DFT results

According to r2SCAN, Mg2HfGeO6 (space group R3, no. 146) has a me* of 0.50 m_e.
According to B1WC, Te-site Sb in Rb2TeCl2Br4 (space group I4/m, no. 87) (substitution level 1/4) has a calculated widest gap in the density of states around EF of 1.337 eV, a total magnetization of the cell of 1 μ_B and a maximum local spin moment of 0.215 μ_B.
According to PBEsol, V5Ru2 (space group C2/m, no. 12) has a mean density of states in a window of roughly ±0.2 eV centred on EF of 0.654 states/eV per atom.
At the PET-MAD-S 1.6 (machine-learned potential) level, neutral antisite Pt on the Rh sublattice in La3Rh2PtSn3 (space group P31m, no. 157) (27-atom cell, chemical potentials of the pure elements) shows a defect formation enthalpy ΔHf of -0.67 eV.
At the MACE-MPA-0 (machine-learned potential) level, Sn-site Pd in ordered chalcopyrite ZnSnP2 (substitution level 1/8) shows a substitution energy of 1.06 eV.
According to r2SCAN+D4, a sheet of SiTe (space group Cmc21, no. 36) (layer count 2) has an ionisation energy of 4.64 eV.
According to r2SCAN, the neutral Sc vacancy in ordered Sc0.5Ga0.5N (space group R-3m, no. 166) (28-atom cell, chemical potentials of the pure elements) has a defect formation enthalpy ΔHf of 9.07 eV.
According to PBEsol, Y2Ni2Cu3 (space group C2/m, no. 12) has a bulk elastic modulus of 109 GPa.